{"formula": "junction between ZnTe and MgSe1−xTex (x = 0.5625), strained to ZnTe (110)", "xc": "HSE06+SOC", "conduction band offset ΔE_c (positive if lower in the first layer) [eV]": -0.0297, "valence band offset ΔE_v (positive if lower in the second layer) [eV]": 0.890, "computed bandgap of the first layer [eV]": 1.99, "computed bandgap of the second layer [eV]": 2.85}
{"formula": "β-In0.25Ga1.75O3/β-Al1.25Ga0.75O3 on β-Al0.25Ga1.75O3(−201)", "xc": "a dielectric-dependent hybrid+SOC", "remark": "this method failed a lab check: barrier for holes", "valence band offset ΔE_v (positive if lower in the second layer) [eV]": 0.455}
{"formula": "cubic SrZrO3(110)/As2S3(010) heterointerface", "xc": "r²SCAN+rVV10 with HSE06 band edges", "valence band offset ΔE_v (positive if lower in the substrate) [eV]": -1.75, "conduction band offset ΔE_c (positive if lower in the substrate) [eV]": 0.396}
{"formula": "Fm-3m HfO2(110) on Fd-3m CoCr2O4(110)", "xc": "r²SCAN+rVV10 with HSE06 band edges", "valence band offset ΔE_v (positive if lower in the substrate) [eV]": -1.21, "conduction band offset ΔE_c (positive if lower in the substrate) [eV]": 0.370}
{"formula": "MgO(001) (rock salt structure)–Ta(110) interface", "xc": "r²SCAN+rVV10", "equilibrium interfacial distance d_0 [Å]": 2.54}
{"formula": "R-3m Th3N4(0001) on Fm-3m CaS(100)", "xc": "r²SCAN+rVV10 with HSE06 band edges", "valence band offset ΔE_v (positive if lower in the substrate) [eV]": 0.934, "conduction band offset ΔE_c (positive if lower in the substrate) [eV]": -0.227}
{"formula": "BaNbO3(100) covered by Al(100)", "xc": "r²SCAN+rVV10", "work of separation per unit area [J m-2]": 1.78, "shortest nearest-neighbour distance across the interface [Å]": 2.04, "ΔΦ (film relative to the substrate) [eV]": 1.98}
{"formula": "In(101) on HfO2(111) (baddeleyite structure)", "xc": "r²SCAN+rVV10", "remark": "this method failed a lab check: a work of adhesion's change between two substrates", "interface separation energy [J m-2]": 0.570, "metal–substrate work of adhesion W_a (not exceeding 2σ_metal) [J m-2]": 0.566, "θ_c [deg]": 84.6}
{"formula": "ZnF2(100)/Pb2O3(100) heterointerface", "xc": "r²SCAN+rVV10 with HSE06 band edges", "valence band offset ΔE_v (positive if lower in the substrate) [eV]": -1.97, "conduction band offset ΔE_c (positive if lower in the substrate) [eV]": 2.19}
{"formula": "Na2PtO2(001) covered by Au(111)", "xc": "r²SCAN+rVV10", "remark": "this method failed a lab check: work of separation", "work of separation per unit area [J m-2]": 0.823}
{"formula": "P4/nmm LaOCl(001) on Pm-3m KZnF3(100)", "xc": "r²SCAN+rVV10 with HSE06 band edges", "valence band offset ΔE_v (positive if lower in the substrate) [eV]": -0.584, "conduction band offset ΔE_c (positive if lower in the substrate) [eV]": -1.36}
{"formula": "double-layer Pb2As2Te5", "xc": "r²SCAN+rVV10", "out-of-plane interlayer stiffness [GPa/nm]": 27.0, "shear stiffness [GPa/nm]": 17.5, "vdW gap between facing atomic planes [Å]": 2.83}
{"formula": "I4/mcm Hf2Si(001) on Fm-3m LaTe(100)", "xc": "r²SCAN+rVV10", "work of separation per unit area [J m-2]": 1.86, "shortest nearest-neighbour distance across the interface [Å]": 2.94, "ΔΦ (film relative to the substrate) [eV]": 1.62}
{"formula": "ZrOS(110) covered by Ta2AlC(0001)", "xc": "r²SCAN+rVV10", "remark": "this method failed a lab check: work of separation", "work of separation per unit area [J m-2]": 2.43}
{"formula": "Fe4N(111) covered by MnIr(101)", "xc": "r²SCAN+rVV10", "work of separation per unit area [J m-2]": 4.83, "shortest nearest-neighbour distance across the interface [Å]": 2.51, "ΔΦ (film relative to the substrate) [eV]": 0.238}
{"formula": "Al3Ta on amorphous HfO2", "xc": "r²SCAN with HSE06 band edges", "remark": "a learned potential made the glass; doubtful", "Schottky barrier Φ_p [eV]": 4.30}